MACE-MPA-0 (machine-learned potential) run on SrLaPt2P2 (P6_3/mmc), neutral antisite phosphorus on the platinum sublattice (P(Pt)), 36-atom supercell, elemental reference states finished: E_form = 1.33 eV
DFT (r2SCAN) run on Mg3Cd2Zn3O8 (Pm), substitutional indium on the zinc site (In(Zn)) (site 3 of 3), sublattice concentration 1/6 finished: calculated largest gap near EF = 1.101 eV, calculated energy gap between occupied and unoccupied states = 0.000 eV
HISS run on Mg7NiO8 (P4/mmm), neutral Mg vacancy (site 1 of 4), 32-atom cell (remark: doubtful) finished: calculated largest gap near EF = 1.682 eV
BEEF-vdW run on LiNbO2 (P6_3/mmc) finished: calculated largest gap near EF = 1.638 eV, calculated energy gap between occupied and unoccupied states = 1.638 eV
DFT (r2SCAN) run on Al7P2As5 (Imm2), neutral P vacancy, 28-atom cell, from the pure elements finished: E_form = 4.53 eV
r2SCAN+rVV10 run on (100)-oriented CaMnOS surface (Cmc2_1), 9.4 Å thick film (remark: not the ground state) finished: E_vac − E_CBM = 2.52 eV
MACE-MPA-0 (machine-learned potential) run on Ta2W5 (R-3m) finished: elastic stiffness c44 = 144.1 GPa, VRH Poisson's ratio = 0.330, polycrystalline longitudinal elastic wave velocity vl = 5.284 km s⁻¹, transverse wave speed cT in a polycrystalline solid = 2.662 km s⁻¹, Debye temperature ΘD from the average sound velocity = 348.3 K
DFT (r2SCAN) run on (100)-oriented TiWO3 surface (C2/m), 10.4 Å thick film finished: N(E) within ~0.2 eV of EF = 0.501 states/eV per atom
DFT (r2SCAN) run on Pd4Cu3As (I4/mmm) finished: lattice parameter a = 4.391 Å, lattice constant c = 11.34 Å
DFT-PBEsol run on (100)-oriented CuIrS2 surface (C2/m), 11.7 Å thick film finished: E_surf = 0.98 J m-2
DFT (r2SCAN) run on Hf8C3As2N3 (P-3m1) finished: N(E) within ~0.4 eV of EF = 0.231 states/eV per atom
DFT-PBEsol run on ErPdCu4 (F-43m), substitutional nickel on the palladium site (Ni(Pd)), sublattice concentration 1/4 finished: lattice parameter a = 6.933 Å, mean distance between the dopant and its 16 nearest neighbours = 2.887 Å, change in average atomic volume = -0.893 %
BLYP+U+SOC run on EuZn2SiGe (Cmcm) finished: magnetic moment = 1.40 μB per atom
hybrid DFT (HSE06) run on Ti4NbN4 (I4/m) (remark: doubtful: it includes the strain energy of another functional's geometry) finished: E_form = -1.64 eV per atom
vdW-DF3-opt1 run on (101)-oriented Pd4Te surface (P-42_1c), 7.9 Å thick film finished: work function = 4.73 eV
DFT-PBEsol run on (110)-oriented ZnGa4Al5 surface (P2/m), 8.1 Å thick film finished: E_surf = 0.82 J m-2
r2SCAN0 run on inverse spinel CuGa2O4 (Imma), Si substituting for Ga (4-fold site), 1 in 8 (remark: doubtful: the cell isn't fully relaxed) finished: calculated largest gap near EF = 2.020 eV, calculated energy gap between occupied and unoccupied states = 0.000 eV, net spin magnetic moment per cell = 3 μ_B, max. atomic spin moment ms = 0.798 μ_B [experimental value: CuGa2O4 (amorphous): optical gap 3.59 eV (film, as-deposited by RF sputtering, not crystallized, Tauc plot)]
AM05 run on Cd4ZnSe2Te3 (R3m) (remark: doubtful: it includes the strain energy of another functional's geometry) finished: E_form = -0.42 eV per atom
GW (G0W0 from r2SCAN) run on ZnSe (C2) finished: calculated bandgap energy = 1.76 eV [experimental value: ZnSe (F-43m): band gap 2.58 eV (298 K, direct)]
DFT-PBEsol run on MnP-type WP, substitutional bromine on the phosphorus site (Br(P)), sublattice concentration 1/16 finished: substitution energy = 3.83 eV
r2SCAN+D3(BJ)-ATM run on Hf2TiSiO8 (I-4m2), substitutional scandium on the titanium site (Sc(Ti)), sublattice concentration 1/4 (remark: doubtful: the moment doesn't fit the electron count, so bands are partly filled on this k-mesh) finished: net spin magnetic moment per cell = 0.869 μ_B, max. atomic spin moment ms = 0.048 μ_B
MACE-MPA-0 (machine-learned potential) run on CaMgSn2P4O16 (C2/m) finished: transverse wave speed cT in a polycrystalline solid = 3.615 km s⁻¹, Debye temperature ΘD from the average sound velocity = 509.3 K
r2SCAN+SOC run on Ti8Ta6Al (R-3) (remark: doubtful: it includes the strain energy of another functional's geometry) finished: E_form = 0.00 eV per atom
hybrid DFT (HSE06) run on Na2TlAs (P2_1/m), neutral hydrogen interstitial (H(i)), 32-atom supercell, elemental reference states (remark: doubtful: it includes the strain energy of another functional's geometry) finished: E_form = 0.77 eV